Crystal	System	Method	Remark	Result
amorphous InGaZnO4 with 6.9 OH per nm²	band of the W-O stretch of O bonded to Ga and W (mixed with the Ga-O stretch of O bonded to Ga and W; one mode per cell) at the reacting site before the step O-H* + O-WF5* → (O)2WF4* + HF (earlier: WF6 binds at O-H and loses F as HF), 1.2 nm² cell	PBEsol	not checked against measurements; one small patch, and a learned potential made the glass	infrared intensity (per cell, field normal to the surface) 25 km/mol
α-cristobalite SiO₂(101) with a single-silanol density of 4.9 nm⁻²	band of the Si-O stretch of OH bonded to Si (mixed with the motion of the slab's own bonds; bend of OH bonded to Si; the higher in wavenumber of 2 such; 4 modes per cell) at the reacting site after the step Zn-O-H* + HfCl4 → Zn-O-HfCl3* + HCl (earlier: ZnMe2 binds at O-H and loses Me as CH4, then H2O replaces the grafted group's Me with OH, releasing CH4), in-plane cell area of 1.6 nm²	r²SCAN+rVV10	not checked against measurements; the product may have lower forms	infrared intensity (per cell, field normal to the surface) 140 km/mol
hydroxylated α-Al₂O₃(0001) with a bridging OH density of 15.3 nm⁻²	band of the symmetric C-H stretch of CH3 bonded to C (one mode per cell) at the reacting site after the step O-H* + Si(nPr)Cl3 → O-Si(nPr)Cl2* + HCl, in-plane cell area of 1.4 nm²	PBEsol	not checked against measurements; the product may have lower forms; rough, from few k-points	infrared intensity (per cell, summed over both in-plane directions) 26 km/mol
β-Si3N4(0001) with 6.0 NH2 and 6.0 NH per nm²	band of the N-H stretch of hydrogen-bonded NH bonded to two Si (one mode per cell) at the reacting site after the step Ru(dmbd)(CO)3 → Ru(dmbd)(CO)2* + CO (dmbd = 2,3-dimethylbutadiene), 1.5 nm² cell	rev-vdW-DF2	not checked against measurements; the product may have lower forms	infrared intensity (per cell, field normal to the surface) 4.0 km/mol
(110)-oriented silicon with hydrogen surface termination outside the reaction site	band of the Si-H stretch of SiH bonded to three Si (2 modes per cell) beside the reacting site before the step SiH2Cl2(g) → SiHCl2* + H* (at two bonded surface atoms (bare Si and bare Si)), in-plane cell area of 1.3 nm²	PBEsol	not checked against measurements; rough, from few k-points	infrared intensity (per cell, summed over both in-plane directions) 120 km/mol
Ge(111), with one H on each top Ge atom	band of the Mo-Cl stretch of Cl bonded to Mo (mixed with the skeletal bend at Mo bonded to Cl, Ge and two O; one mode per cell) at the reacting site after the step Ge-H* + MoO2Cl2 → Ge-MoO2Cl* + HCl, 1.2 nm² cell	PBEsol	not checked against measurements; the product may have lower forms	infrared intensity (per cell, field normal to the surface) 15 km/mol
Cu(100) with no preadsorbed species	band of the umbrella of CH3 bonded to N (mixed with the antisymmetric deformation of CH3 bonded to Si; 2 modes per cell) at the reacting site after the step SiMe3(NMe2) → SiMe3* + NMe2*, in-plane cell area of 1.0 nm²	PBEsol	not checked against measurements; the product may have lower forms	infrared intensity (per cell, field normal to the surface) 0.1 km/mol
bare rutile SnO2(110)	band of the skeletal bend at Sn bonded to six O (mixed with the Hf-O stretch of O bonded to Hf and three Sn; skeletal bend at Hf bonded to three Cl and three O; one mode per cell) at the reacting site after the step HfCl4 → HfCl3* + Cl*, 1.3 nm² cell	rev-vdW-DF2	not checked against measurements; the product may have lower forms; less sure, as it couples to atoms that were held	infrared intensity (per cell, field normal to the surface) 5.0 km/mol
bare Ru(0001)	band of the antisymmetric Mo-Cl stretch of Cl bonded to Mo and Ru (one mode per cell) at the reacting site after the step MoCl3* → MoCl2* + Cl* (earlier: MoCl5 dissociates at its bond to Cl, then the fragment gives Cl to the face), 1.0 nm² cell	PBEsol	not checked against measurements; other bonds also changed, which the equation doesn't show; the product may have lower forms	infrared intensity (per cell, field normal to the surface) 0.1 km/mol
zinc-blende ZnS(110) with 1 ML of H₂S (one per surface Zn), one-third dissociated into SH and H	band of the S-H stretch of hydrogen-bonded SH2 bonded to Zn (the higher in wavenumber of 2 such; one mode per cell) at the reacting site after the step S-H* + MoO2Cl2 → S-MoO2Cl* + HCl, in-plane cell area of 1.2 nm²	PBEsol	not checked against measurements; the product may have lower forms; rough, from few k-points	infrared intensity (per cell, summed over both in-plane directions) 1400 km/mol
hydroxylated monoclinic HfO₂(-111) with terminal and bridging OH densities of 2.3 and 2.3 nm⁻² respectively	band of the rock of CH3 bonded to Si (the higher in wavenumber of 2 such; 3 modes per cell) at the reacting site after the step O-H* + SiMe3(NMe2) → O-SiMe3* + HNMe2, in-plane cell area of 1.3 nm²	r²SCAN+rVV10	not checked against measurements; the product may have lower forms	infrared intensity (per cell, field normal to the surface) 0.5 km/mol
Mo(110) with no preadsorbed species	band of the symmetric C-H stretch of CH3 bonded to C (2 modes per cell) at the reacting site after the step SiH3(NiPr2) → SiH3* + NiPr2*, in-plane cell area of 1.1 nm²	PBEsol	not checked against measurements; the product may have lower forms	infrared intensity (per cell, field normal to the surface) 11 km/mol